- wurtzite gallium mononitride, complex formed by a Ca-on-Ga substitution and a Mn-on-Ga substitution (Ca_Ga–Mn_Ga), charge -1, spin 2, about Cs symmetry, nucleus: Ga with 4 N at 1.94 to 1.95 Å, 3.14 Å from the atom with the most spin, mean of 2 alike: r2SCAN on HSE06 geometries (remark: the isotropic part lacks core polarization; in a test radical the isotropic part was over 25% off the all-electron value) A_iso(⁶⁹Ga) 16.3 MHz, dipolar hyperfine coupling T(⁶⁹Ga) (A∥ = A_iso + 2T) 0.87 MHz